Calculated properties

## interstitial N at the coincidence interface of B20 CoSi(001) with N-terminated TiN(111), one solute atom per 1.15 nm², matched at 6:15 surface cells, rotated by 0°, TiN strained by 1.5% and -2.4%
r2SCAN meta-GGA results
remark: not checked against measurements; an idealized interface, with no sites tried inside the TiN; may not be fully relaxed; the host has moments that may be an artifact; the interface was relaxed in a higher electronic state
surface segregation energy of an interstitial solute from bulk CoSi onto the CoSi fracture surface (< 0 when bound): -3.16 eV

## an isolated pair of neutral Co and Lu atoms, lowest electronic state found, head-on collision, by centre-of-mass energy
scalar-relativistic MP2 results
remark: not checked against measurements; less sure, as one determinant describes the pair poorly; far from CCSD(T), as second order isn't enough
distance of closest approach at 1 eV: 1.503 Å
distance of closest approach at 3 eV: 1.466 Å
distance of closest approach at 10 eV: 1.371 Å
distance of closest approach at 30 eV: 1.231 Å

## cubic Si (Fd3̄m), Pb substituting for Si at an extrinsic stacking fault (ESF) on (111), q = 0, with respect to the same defect in the bulk
r2SCAN (VASP) results
remark: not checked against measurements
E_site at d = 1.2 Å from the fault center (cubic layer): -0.007 eV
segregation energy in a hexagonally stacked layer 2.0 Å from the fault centre: -0.074 eV
segregation energy in a hexagonally stacked layer 4.3 Å from the fault centre: -0.076 eV
E_site at d = 5.1 Å from the fault center (cubic layer): -0.016 eV
E_site at d = 13.8 Å from the fault center (cubic layer): -0.001 eV

## amorphous In-Zn oxide (In:Zn = 5:1), In atom (neighbours O at 2.13, 2.14, 2.17, 2.22, 2.26 and 2.27 Å; nearest metal In at 3.14 Å; 3.04 Å from the defect) at interstitial H (charge 0; as H on metal; nearest metals Zn at 1.9 Å, Zn at 2.8 Å, Zn at 3.0 Å, In at 3.0 Å and In at 3.1 Å)
HSE06 on r2SCAN geometries results
remark: a learned potential made the glass; this form is never the stable one in HSE06
l = 0 component of the spin population in the atom's PAW augmentation sphere: -0.002 electrons
p-orbital spin population in the atom's PAW sphere: -0.001 electrons
d spin density integrated over the atom's PAW sphere: 0.000 electrons

## gas-phase reaction MoF4 + NH3 → MoF3(NH2) + HF
CCSD(T)//PBE0-D3(BJ) results
remark: not checked against measurements; the saddle lies below the separated products; the barrier from the reactants' complex may be much higher
one-step barrier height in enthalpy at 298 K with respect to the free reactants: 12.9 kJ/mol

## the gas-phase dissociation IrCp(CO)(OH2) → IrCp(OH2) + CO
ωB97M-V//ωB97X-D3(BJ) results
remark: not checked against measurements; far from the other functionals; a ground state's spin is unsure
bond dissociation energy at 0 K: 2.69 eV

## GaN, Rh at an interstitial site (Rhᵢ), overall spin moment 1 μB when the defect charge is +2, 2 μB when it is +1
DD-r2SCAN results
mass-weighted lattice relaxation ΔQ between the +2 and +1 charge states: 2.54 amu^½ Å
largest single-atom relaxation between charge states +2 and +1: 0.14 Å

## fragmentation of an isolated TeO₂(OH)₂ molecule into TeO₂(OH)⁻ and OH upon electron attachment
r2SCAN-D4//ωB97X-D3(BJ) results
remark: not checked against measurements
reaction threshold energy from thermochemistry at 0 K: -1.22 eV

## WSi2 (I4/mmm), dissolved Ru, rich limits set by the pure elements or spontaneous vacancies, ignoring other compounds
PBEsol on r2SCAN geometries results
remark: the same calculation in r2SCAN missed its lab check; may not be converged with the cell's size; this route is in doubt
equilibrium activation energy for diffusion by the W vacancy mechanism, relative to its most stable site (W-rich limit): 9.71 eV
equilibrium E_a for W-vacancy-assisted diffusion from the ground-state site, Si-rich: 8.37 eV

## gaseous GeCl(NH2), name: amidochlorogermanium
ωB97M-V//ωB97X-D3(BJ) results
Ge 4p character of the excess-electron orbital in the relaxed anion: 91 %
Cl 3p character of the excess-electron orbital in the relaxed anion: 6 %
rms radius of the anion orbital holding the extra electron after geometry relaxation: 2.0 Å

## gas-phase dissociative electron attachment e⁻ + HfCp(NH2) → HfCp⁻ + NH2
B2GP-PLYP-D3(BJ)//ωB97X-D3(BJ) results
remark: not checked against measurements; spin-contaminated
reaction threshold energy from thermochemistry at 0 K: 4.24 eV

## amorphous multicomponent oxide with In, Ga and Zn cations in a mole ratio of 10:1:1, O atom (neighbours Ga at 1.90 Å (which has 4 O), In at 2.10 Å (5 O), In at 2.22 Å (5 O), In at 2.32 Å (6 O); 2.71 Å from the defect) at an O vacancy holding one H (charge +1; as H on metal; the missing O was bonded to 3 In; nearest metals In at 2.1 Å, In at 2.3 Å, In at 2.4 Å, In at 2.9 Å and Zn at 3.2 Å)
r2SCAN ΔSCF results
remark: not checked against measurements; a learned potential made the glass; without the cell's charged background, about 0.2 eV higher per unit of positive charge
O 1s core-level binding energy shift relative to the O average in the defect-free film: 0.87 eV